| Crystal | Space group | Theory | Result |
|---|---|---|---|
| Sr2AcBiO6 | P21/c, no. 14 | DFT (r2SCAN) | mean Bader basin volume (Sr) 17.4 Å³; mean Bader basin volume (Bi) 12.7 Å³; mean Bader basin volume (Ac) 21.5 Å³; mean Bader basin volume (O) 15.9 Å³ |
| Hf2RuZn | P4/mmm | DFT (r2SCAN) | mean Bader charge (Hf) 1.43 e; mean Bader charge (Ru) -1.93 e; mean Bader charge (Zn) -0.94 e |
| Rb3Cr(O2)4 | I-42m, no. 121 | DFT (r2SCAN) | energy of formation -1.3 eV per atom |
| LaPdPO | P4/nmm, no. 129 | DFT (r2SCAN) | interband ε2 (3 eV) 8.1; interband ε2 (5 eV) 4.3 |
| CaIrInSn | C2/m | DFT (r2SCAN) | quadrupole coupling size (In) 195 MHz; highest NQR line (In) 32.5 MHz; field gradient Vzz (Sn) 15.9 ×10²¹ V/m²; field gradient's asymmetry (Sn) 0.23 |
| Sr2Cu15Ga2 | R-3m | DFT (r2SCAN) | width of hyperbolic range 0.00 eV; mean interband ε2 from 800 to 2500 nm 55 |
| IrPt3 | R-3m, no. 166 | DFT (r2SCAN) | mean Bader basin volume (Ir) 14.6 Å³; mean Bader basin volume (Pt) 15.1 Å³ |
| Ca2CoSi2O7 | P-421m | r2SCAN+U | electrons per atom (filled shells, Co 3d) 7.2; band centre from the valence band top (filled shells, Co 3d) -2.27 eV; electrons per atom (filled shells, Si 3p) 0.9; band centre from the valence band top (filled shells, Si 3p) -5.06 eV; electrons per atom (filled shells, O 2p) 5.2; band centre from the valence band top (filled shells, O 2p) -3.56 eV |